First-principles data

Compound & System & Functional & Remark & log10(k/s⁻¹) from the adsorbed state at 250 °C \\
\hline
methylated amorphous SiO2 (a model of SiOCH), with 2.8 Si-CH3 and 1.4 OH per nm² & reaction O-H* + Ru(tmm)(CO)3 → O-Ru(CO)3(tmm·H)* (Ru(tmm)(CO)3 = tricarbonyl(trimethylenemethane)ruthenium) at a full inhibitor layer of 1,3-diisopropylimidazol-2-ylidene (bound by IiPr + H* → C9H17N2*; 0.7 per nm²), 1.45 nm² cell, gas at 10 Pa & transition-state theory on ωB97M-V//r²SCAN+rVV10 & not checked against measurements; one patch of a glass that a learned potential made; the slab may have a lower form; with estimated vibrations & -14.2 \\